First-principles data

We ran ωB97M-V//ωB97X-D3(BJ) on anion dissociation (RuHCl3⁻ → RuCl3 + H⁻, gas phase) (remark: not checked against measurements; a ground state's spin is unsure) and found that its fragmentation energy at 0 K is 5.09 eV. We ran PBEsol ΔSCF on r²SCAN geometries on As_Al in wurtzite aluminium nitride (charge 0, atom: Al with 5 N at 1.93 to 2.06 Å, 4.7 Å from the defect) (remark: such values missed their lab check, which had only other elements) and found that its Al 2p core-level shift (CLS) referenced to the ideal bulk crystal is -0.28 eV. When atomic Cl adsorbed on amorphous Si3N4 with 4.3 F and 4.3 NH per nm² (0.86/nm² coverage) is calculated with r²SCAN+rVV10 (remark: not checked against measurements; one small patch, and a learned potential made the glass; the surface is metastable, as it has a lower form; a bond of the surface opens), the binding energy to the surface (negative if bound) is -2.25 eV and the adsorption energy relative to ½ Cl2 is -0.94 eV. We ran transition-state theory on ωB97M-V//r²SCAN+rVV10 on the reaction O-[C3H7Cl2Si]* + MoO2Cl2 → O-MoOCl2(O[C3H7Cl2Si])* at a full inhibitor layer of trichloro(propyl)silane (bound by Si(nPr)Cl3 + H* → SiC3H7Cl2* + HCl; 2.7 per nm²) on amorphous Al2O3 with 7.2 OH per nm² (1.11 nm² cell, gas at 10 Pa) (remark: not checked against measurements; an unconfirmed saddle; one patch of a glass that a learned potential made; the slab has a lower form; with estimated vibrations) and found that its log10(k/s⁻¹) from the adsorbed state at 400 °C is 2.9. We ran r2SCAN on Ni_i at the 30° Si-core Shockley partial in the basal plane of SiC (carborundum) (space group P63mc) (4H polytype, Burgers vector 1/3⟨1-100⟩, line along ⟨11-20⟩, glide plane (0001), core structure: glide set, with its core atoms paired along the line, one defect per 12.3 Å of line) (remark: this method missed its lab check in Si) and found that its defect–dislocation interaction energy at EF = Eg/2 above the VBM, attraction counted as positive, charge +1 at the core and 0 in bulk is 0.83 eV, its binding energy to the dislocation in charge state +1 (positive = attractive) is 1.90 eV and its binding energy to the dislocation in charge state 0 (positive = attractive) is 1.12 eV. When the reaction Ir(CO)2* → Ir(CO)* + CO* on Ir(211) is calculated with harmonic transition-state theory on optB88-vdW//rev-vdW-DF2 (remark: the same calculation in rev-vdW-DF2 missed its lab check on barriers), the log10 of the forward rate coefficient in s⁻¹ at 200 °C is 12.2, the log10 of the forward rate coefficient in s⁻¹ at 300 °C is 12.3, the log10 of the forward rate coefficient in s⁻¹ at 400 °C is 12.4 and the log10 of the reverse rate coefficient in s⁻¹ per surface site at 300 °C, for unit coverages of the reacting species is 8.9. We ran r²SCAN+rVV10 on the etch step (*O)3Si(CH3) + HF(g) + HF(g) → (*O)3SiF + CH4(g) + HF(g) (HF replacing CH3, with a second HF as the proton's relay) on amorphous SiO2 with 4.1 Si-CH3 per nm² (at the Si that starts bonded to O at 1.62, O at 1.64, O at 1.67 and C at 1.85 Å, whose 1.85 Å bond breaks, 1.45 nm² cell) (remark: one patch of a glass that a learned potential made; one site of one small amorphous model) and found that its theoretical thin-slab bandgap (before the etch step, surface states included) is 6.14 eV and its theoretical thin-slab band gap including surface states at the transition state is 6.03 eV. We ran HSE06 on Mo_i in zinc-blende gallium monophosphide (space group F-43m) (remark: a lower state may be missing; less sure for a partly filled d or f shell; this method missed its lab check) and found that its charge-state transition level (2+/+) referenced to the VBM is 0.45 eV, its charge-state transition level (2+/+) under the CBM is 1.81 eV, its charge-state transition level (+/0) referenced to the VBM is 1.01 eV and its charge-state transition level (+/0) under the CBM is 1.25 eV. We ran HSE06 on r²SCAN geometries on an O atom (bonded to 2 In and 2 Ga at 1.86 to 2.39 Å) in low-density a-InGaZnO4 model with ρ = 5.53 g·cm⁻³ (defect-free, melt-quenched sample 6) (remark: such values missed their lab check; a learned potential made the glass) and found that its ¹⁷O QCC (C_Q) is -3.35 MHz. When an isolated pair of neutral Ne and Ba atoms (lowest electronic state found, relative to the separate atoms) is calculated with scalar-relativistic CCSD(T) (remark: not checked against measurements), the interaction energy at a separation of 2 Å is 2.426 eV, the interaction energy at a separation of 2.2 Å is 1.179 eV, the interaction energy at a separation of 2.4 Å is 0.613 eV, the interaction energy at a separation of 2.6 Å is 0.358 eV, the interaction energy at a separation of 2.8 Å is 0.237 eV and the interaction energy at a separation of 3 Å is 0.172 eV. When Ta(NH3)* → Ta(NH2)* + H* on the N-terminated ε-TaN(10-11) surface is calculated with optB88-vdW//rev-vdW-DF2 (remark: this method puts whole depositions too far uphill), the reaction energy relative to isolated adsorbed species, without coadsorbate interactions is -1.47 eV. We ran PBE0-D3(BJ) on the gas-phase reaction BiCl2(SMe) → BiCl2 + SMe and found that its reactant Bi-S distance to the leaving group is 2.480 Å, its total Wiberg-Mayer bond order to the leaving ligand is 1.00, its relaxed bond force constant k_relaxed for the bond that dissociates is 175 N/m, its q_Bader(leaving ligand) in the reactant is -0.31 e and its bond snapping energy (electronic, unrelaxed fragments) is 245 kJ/mol.